Relaxed structures from a DFT study of the reaction Rh(CH2CHCH2)(CO)2* → Rh(CH2CHCH)(CO)2* + H* on Rh(211) precovered with 7.5 NH per nm²

They can include metastable forms and reference structures, such as a clean host or a free molecule. Learned potentials proposed many of the starting structures, and made any amorphous part.

A slab (H8N8Rh72), relaxed in rev-vdW-DF2 with the first 36 atoms held:
88
Lattice="10.4379 0 0 -2.0876 10.227 0 0 0 25" pbc="T T F"
Rh 9.394 0.852 6
Rh 7.307 2.557 6
Rh 5.219 4.261 6
Rh 3.131 5.966 6
Rh 1.044 7.67 6
Rh -1.044 9.375 6
Rh 3.479 0 6.778
Rh 1.392 1.704 6.778
Rh -0.696 3.409 6.778
Rh 7.654 5.114 6.778
Rh 5.567 6.818 6.778
Rh 3.479 8.523 6.778
Rh 5.915 0.852 7.556
Rh 3.827 2.557 7.556
Rh 1.74 4.261 7.556
Rh -0.348 5.966 7.556
Rh 8.002 7.67 7.556
Rh 5.915 9.375 7.556
Rh 0 0 8.334
Rh 8.35 1.704 8.334
Rh 6.263 3.409 8.334
Rh 4.175 5.114 8.334
Rh 2.088 6.818 8.334
Rh 0 8.523 8.334
Rh 2.436 0.852 9.112
Rh 0.348 2.557 9.112
Rh 8.698 4.261 9.112
Rh 6.611 5.966 9.112
Rh 4.523 7.67 9.112
Rh 2.436 9.375 9.112
Rh 6.959 0 9.89
Rh 4.871 1.704 9.89
Rh 2.783 3.409 9.89
Rh 0.696 5.114 9.89
Rh -1.392 6.818 9.89
Rh 6.959 8.523 9.89
Rh 9.393 0.86 10.644
Rh 7.31 2.552 10.64
Rh 5.217 4.258 10.632
Rh 3.134 5.965 10.642
Rh -1.046 9.371 10.648
Rh 1.042 7.667 10.658
Rh 3.471 0.001 11.414
Rh 1.39 1.7 11.412
Rh 7.647 5.104 11.402
Rh 5.554 6.822 11.426
Rh 3.487 8.513 11.405
Rh 9.736 3.393 11.457
Rh 5.888 0.815 12.192
Rh 3.822 2.554 12.192
Rh 1.747 4.25 12.183
Rh -0.347 5.956 12.174
Rh 7.99 7.667 12.208
Rh 5.916 9.39 12.178
Rh 8.318 1.709 13.012
Rh 6.267 3.409 13.012
Rh 4.198 5.084 13.003
Rh 2.062 6.726 13.041
Rh -0.025 8.474 13.025
Rh 8.309 10.209 13.015
Rh 6.577 5.901 13.674
Rh 8.61 4.227 13.77
Rh 0.301 2.56 13.862
Rh 4.614 7.618 13.889
Rh 2.474 9.34 13.881
Rh 2.446 0.848 14.159
Rh 6.978 0.081 14.498
Rh 5.044 1.752 14.505
Rh 2.868 3.519 14.562
Rh 0.613 5.146 14.556
Rh 8.983 6.844 14.573
N 2.815 7.524 14.643
Rh 7.02 8.528 14.567
N 0.536 0.799 14.688
N 0.681 9.23 14.683
N 9.259 5.109 15.437
N 1.128 3.513 15.471
N 5.292 8.671 15.495
H 0.19 0.464 15.599
N 3.432 1.904 15.569
H 2.566 7.23 15.597
H 0.431 8.821 15.596
N 8.23 7.952 15.986
H 0.906 3.192 16.423
H 9.038 4.781 16.386
H 5.031 8.442 16.463
H 3.318 1.729 16.577
H 7.815 7.475 16.805
